Calculated properties

HfO2, orthorhombic, space group Pbcn (No. 60), on a (001) polar-phase template at -1% epitaxial strain, each phase in its own minimum-energy orientation by LDA (remark: not checked against measurements) → energy relative to the polar Pca21 film 114.1 meV per formula unit
polar orthorhombic (Pca21) Hf0.5Zr0.5O2 with Ca on 3.12% of the cation sites and compensating vacancies on 1.56% of the O sites, clamped to the polar phase's (111) plane at 0% biaxial strain, in its own lowest orientation, one quasi-random Zr16Hf15CaO63 cell by r²SCAN+rVV10 (remark: not checked against measurements) → energy relative to the polar Pca21 film 0.0 meV per formula unit
Pca2₁ Hf0.5Zr0.5O2 with 6.25% Ce on the cation sites, Hf15Zr15Ce2O64 SQS supercell, one configuration, matched to the polar phase's (001) plane at +1% biaxial strain, own lowest-energy orientation by LDA (remark: not checked against measurements) → energy relative to the polar Pca21 film -3.9 meV per formula unit